DFT results

According to rev-vdW-DF2, the band of the bend of OH bonded to Hf and Si (one mode per cell) at the reacting site after the step Al-O-H* + HfCl4 → Al-O-HfCl3* + HCl (earlier: AlMe3 monomer binds at O-H and loses Me as CH4, then H2O replaces the grafted group's Me with OH, releasing CH4 (twice)) on α-cristobalite SiO2(101) with 4.9 single silanols per nm² (1.6 nm² cell) (remark: not checked against measurements; the product may have lower forms) has an I$_{IR}$ per cell (E ⊥ surface) of 17 km/mol.